Calculated properties

Formula & Symmetry & Functional & Result \\
\hline
Co₂Ni₅Pt₂ & C2/m & r2SCAN & average Bader volume per Co atom 10.2 Å3; average Bader volume per Ni atom 10.6 Å3; average Bader volume per Pt atom 16.6 Å3 \\
FeCo4Pt5 & Pmmm & r2SCAN & average Bader volume per Fe atom 9.8 Å3; average Bader volume per Co atom 10.1 Å3; average Bader volume per Pt atom 16.9 Å3 \\
C₁₃H₁₀BrN₃ & P2₁ & r²SCAN+rVV10 & average Bader volume per C atom 10.0 Å3; average Bader volume per H atom 6.6 Å3; average Bader volume per N atom 13.1 Å3; average Bader volume per Br atom 34.5 Å3 \\
Sr₅Bi₃N & I4/mcm & r²SCAN+rVV10 & average Bader volume per Sr atom 22.1 Å3; average Bader volume per Bi atom 55.6 Å3; average Bader volume per N atom 23.6 Å3 \\
corundum-type Mg₄Nb₂O₉ & - & r2SCAN & average Bader volume per Mg atom 4.7 Å3; average Bader volume per Nb atom 9.1 Å3; average Bader volume per O atom 13.8 Å3 \\
Ca₂Ag₄Al₅ & Fmmm & r2SCAN & average Bader volume per Ca atom 14.6 Å3; average Bader volume per Ag atom 27.4 Å3; average Bader volume per Al atom 16.8 Å3 \\
NbMnPt₆ & P4/mmm & r2SCAN & average Bader volume per Nb atom 11.3 Å3; average Bader volume per Mn atom 10.0 Å3; average Bader volume per Pt atom 16.9 Å3 \\
Na8AuHg2 & C2/m & r2SCAN & average Bader volume per Na atom 13.0 Å3; average Bader volume per Au atom 66.6 Å3; average Bader volume per Hg atom 69.3 Å3 \\
LaScRuO₆ & P312 & r2SCAN & average Bader volume per La atom 19.3 Å3; average Bader volume per Sc atom 8.3 Å3; average Bader volume per Ru atom 9.3 Å3; average Bader volume per O atom 14.5 Å3 \\
Gd(SeO₃)F & P1̄ & r2SCAN & average Bader volume per Gd atom 14.6 Å3; average Bader volume per Se atom 17.9 Å3; average Bader volume per O atom 16.8 Å3; average Bader volume per F atom 18.0 Å3 \\
K₃HfS₃ & C2/m & r²SCAN+rVV10 & average Bader volume per K atom 22.8 Å3; average Bader volume per Hf atom 19.7 Å3; average Bader volume per S atom 39.8 Å3 \\
NiPt₃B₂ & Pm & r2SCAN & average Bader volume per Ni atom 10.5 Å3; average Bader volume per Pt atom 16.8 Å3; average Bader volume per B atom 6.2 Å3 \\
KAs₄O₆I & P6/mmm & r²SCAN+rVV10 & average Bader volume per K atom 20.6 Å3; average Bader volume per As atom 15.6 Å3; average Bader volume per O atom 15.3 Å3; average Bader volume per I atom 42.4 Å3 \\
SrLa₃Bi₄ & P2/c & r²SCAN+rVV10 & average Bader volume per Sr atom 21.2 Å3; average Bader volume per La atom 25.4 Å3; average Bader volume per Bi atom 49.6 Å3 \\
KAcPdO₃ & C2/m & r2SCAN & average Bader volume per K atom 19.0 Å3; average Bader volume per Pd atom 17.8 Å3; average Bader volume per Ac atom 21.4 Å3; average Bader volume per O atom 14.3 Å3 \\
VPd₅Cu₂ & Pbam & r2SCAN & average Bader volume per V atom 9.8 Å3; average Bader volume per Pd atom 15.8 Å3; average Bader volume per Cu atom 11.4 Å3 \\
Sc₂Pd₈Si & Immm & r2SCAN & average Bader volume per Sc atom 9.9 Å3; average Bader volume per Pd atom 18.0 Å3; average Bader volume per Si atom 9.7 Å3 \\
Tl₂Cu₂S₃ & Pnma & r2SCAN & average Bader volume per Tl atom 26.9 Å3; average Bader volume per Cu atom 13.4 Å3; average Bader volume per S atom 24.8 Å3 \\
TiRh₃Ge₂ & P6₃/mmc & r2SCAN & average Bader volume per Ti atom 10.0 Å3; average Bader volume per Rh atom 16.5 Å3; average Bader volume per Ge atom 13.6 Å3 \\
SrCo₅As₃ & Cmcm & r2SCAN & average Bader volume per Sr atom 17.6 Å3; average Bader volume per Co atom 12.3 Å3; average Bader volume per As atom 18.7 Å3 \\
Rb3AuSi4 & Pmmn & r2SCAN & average Bader volume per Rb atom 31.3 Å3; average Bader volume per Au atom 31.8 Å3; average Bader volume per Si atom 32.6 Å3 \\
ScCu2Si & Cmcm & r2SCAN & average Bader volume per Sc atom 10.8 Å3; average Bader volume per Cu atom 15.2 Å3; average Bader volume per Si atom 16.8 Å3 \\
Ca₂PdGa₆ & P3̄m1 & r2SCAN & average Bader volume per Ca atom 13.9 Å3; average Bader volume per Pd atom 22.9 Å3; average Bader volume per Ga atom 20.0 Å3 \\
LiScPdAl & F-43m & r2SCAN & average Bader volume per Li atom 3.4 Å3; average Bader volume per Sc atom 11.7 Å3; average Bader volume per Pd atom 31.4 Å3; average Bader volume per Al atom 17.5 Å3 \\